DFT results

CsCuHfTe3 (P21/m, #11), temperature: 600, bands: hse06, doping: 19 / Boltzmann transport with scattering in proportion to the density of states (r2SCAN's bands fitted to HSE06's, with spin-orbit coupling) / Seebeck coefficient with 10¹⁹ electrons per cm³ at 600 K, with scattering in proportion to the density of states -355 μV/K / Seebeck coefficient with 10¹⁹ holes per cm³ at 600 K, with scattering in proportion to the density of states 286 μV/K
LiBaYCd3Sb4 (P21/m, #11), temperature: 600, bands: hse06, doping: 19 / Boltzmann transport with scattering in proportion to the density of states (r2SCAN's bands fitted to HSE06's, with spin-orbit coupling) / Seebeck coefficient with 10¹⁹ electrons per cm³ at 600 K, with scattering in proportion to the density of states -203 μV/K / Seebeck coefficient with 10¹⁹ holes per cm³ at 600 K, with scattering in proportion to the density of states 156 μV/K